Calculated properties

crystal & space group & case & method & result \\
\hline
HfZr3O8 & Amm2 & +3% biaxial strain in the (010) plane & PBEsol & longest distance from Zr to its first shell of neighbours 2.098 Å; strain normal to the (010) plane -2.227 % \\
hafnium zirconium oxide (HfZrO4) & Pc & ε_biax = -1.6% in the (001) plane & PBEsol & longest distance from Zr to its first shell of neighbours 2.221 Å; strain normal to the (001) plane 1.142 % \\
Hf3ZrO8 & Amm2 & -0.8% uniaxial strain along [010] & PBEsol & longest distance from Zr to its first shell of neighbours 2.079 Å; mean transverse strain 0.279 % \\
zirconium platinum silicide (ZrPtSi2) & Pmn2_1 & ε_biax = -1.2% in the (010) plane & PBE & longest distance from Zr to its first shell of neighbours 3.638 Å; strain normal to the (010) plane 1.320 % \\